{"compound": "amorphous Si3N4 film surface with NH2 and NH site densities of 4.3 and 4.3 nm⁻², respectively", "system": "tetraisopropoxohafnium adsorbed, 2.33 nm² surface unit cell", "method": "transition-state theory on r²SCAN+rVV10", "remark": "not checked against measurements; one patch of a glass that a learned potential made; the slab has a lower form", "kB T² d ln k_des/dT for molecular desorption at 250 °C [eV]": 1.98, "log10 of the attempt frequency for molecular desorption in s⁻¹ at 250 °C": 23.4, "lg(k_des/s⁻¹), molecular desorption, T = 150 °C": -0.1, "lg(k_des/s⁻¹), molecular desorption, T = 250 °C": 4.4, "lg(k_des/s⁻¹), molecular desorption, T = 350 °C": 7.4, "lg(k_des/s⁻¹), molecular desorption, T = 450 °C": 9.6}
{"compound": "α-quartz GeO2", "system": "F interstitial (F_i)", "method": "r²SCAN", "remark": "the guest may have taken a host atom's site; this charge state isn't settled", "nearest-neighbour F–Ge distance, charge state +3 [Å]": 1.88}
{"compound": "isolated neutral Se–Ir atom pair", "system": "lowest-energy state found, zero impact parameter, as a function of c.m. collision energy", "method": "scalar-relativistic MP2", "remark": "not checked against measurements", "turning-point distance for a collision energy of 300 eV [Å]": 0.921, "turning-point distance for a collision energy of 1000 eV [Å]": 0.682, "turning-point distance for a collision energy of 3000 eV [Å]": 0.505}
{"compound": "Si-doped polar orthorhombic HfO2 (Pca2₁) with Si on 6.25% of cation sites", "system": "film orientation (111), biaxial strain -2%, alloy model: one Hf30Si2O64 SQS, domain state: single, tensor axes: 1 = long axis, 3 = P direction from the fluorite reference", "method": "GGA-PBEsol", "remark": "not checked against measurements", "elastic stiffness coefficient c11 (Voigt notation) [GPa]": 344, "elastic stiffness coefficient c22 (Voigt notation) [GPa]": 388, "elastic stiffness coefficient c33 (Voigt notation) [GPa]": 385, "elastic stiffness coefficient c23 (Voigt notation) [GPa]": 142, "elastic stiffness coefficient c13 (Voigt notation) [GPa]": 113, "elastic stiffness coefficient c12 (Voigt notation) [GPa]": 146}
{"compound": "adsorbed MoOBr on silicon-terminated MoSi2(10-11) (hexagonal polymorph)", "method": "r²SCAN+rVV10//rev-vdW-DF2", "remark": "the same calculation in rev-vdW-DF2 missed its lab check", "E_ads (negative if bound) [eV]": -5.43, "reaction energy to form it from solid molybdenum and gaseous HBr, H2O and H2 [eV]": -2.23}
{"compound": "gas-phase reaction BiH2(tBu) → BiH + isobutane", "method": "ωB97M(2)//PBE0-D3(BJ)", "remark": "not checked against measurements; spin-orbit coupling is treated only roughly", "reaction enthalpy ΔHr at T = 298 K [kJ mol⁻¹]": -20.2}
{"compound": "slab model of the orthorhombic Pca21 HfO2 (001) surface (free-standing, 6 cation layers)", "system": "polar c axis, 1×2 supercell, 1 OH⁻ adsorbed on the positive surface and as many H⁺ on the negative surface per 52 Å² cell", "method": "HSE06 on r²SCAN+rVV10 geometries", "remark": "not checked against measurements; sensitive to the arrangement of H; the k-mesh can miss a band edge", "ionisation energy of the positively polarised face [eV]": 8.80, "ionisation energy at the polarisation's negative face [eV]": 8.00, "electron affinity χ of the positively poled surface [eV]": 3.39, "electron affinity (negative polarization face) [eV]": 2.59, "calculated energy gap (counting any surface states) [eV]": 5.4}
{"compound": "a free-standing (100) film of 6 cation layers cut from antipolar orthorhombic (Pbca) Hf0.5Zr0.5O2", "system": "indexed on a 10.0 × 5.2 × 5.1 Å cell, Hf and Zr in alternate planes, with 3 H2O taken up on each face per 27 Å² cell", "method": "r²SCAN+rVV10", "remark": "not checked against measurements; some molecules are loosely bound and turn easily; sensitive to the arrangement of H", "mean d(M–O_4c) on the lower-E_vac face [Å]": 2.17, "average Bader charge of O bonded to 4 cations at the surface with the lower vacuum level [e]": -1.34, "⟨d(OH–cation)⟩ for OH bound to 1 cation (lower-vacuum-level surface) [Å]": 2.02, "mean q_Bader of OH bound to 1 cation (face with lower E_vac) [e]": -0.66, "mean bond distance of OH bridging 2 cations on the side with the lower vacuum level [Å]": 2.15, "average Bader charge of OH bridging 2 cations on the termination with the lower vacuum level [e]": -0.68}